| crystal | symmetry | functional | lowest optical-branch frequency at the BZ center (negative for an imaginary mode) [cm^-1] |
|---|---|---|---|
| In3GaAl2Sb6 | Cm | PET-OMAD-S+D3(BJ) (machine-learned potential) | 34.81 |
| SnSi3 | P-4m2 | r²SCAN | 109.8 |